Calculated properties

crystal	symmetry	theory	low-frequency dielectric constant used as input to AMSET	effective polar optical phonon energy [meV]
IrSbTe	P2_13	phonons at Γ and the response to a field (r²SCAN)	23.3	24
In2SiTe	I-42d	phonons at Γ and the response to a field (r²SCAN+rVV10)	15.0	20
La4Bi2O9	P1	phonons at Γ and the response to a field (r²SCAN)	17.9	52
kesterite-type Cu2ZnGeS4	-	phonons at Γ and the response to a field (r²SCAN)	10.4	39